First-principles data

SiHCl3 on GaN(0001) terminated by a 3:1 mix of NH2 and NH3 on the top Ga atoms, coverage 0.95 per nm², intact / r2SCAN+rVV10 (remark: the slab has an unscreened polarization field) / smallest interatomic distance between non-bonded adsorbate Cl and surface H atoms 2.96 Å / largest change in Si–Cl bond distance upon adsorption 0.006 Å / largest change in Si–H bond distance upon adsorption 0.000 Å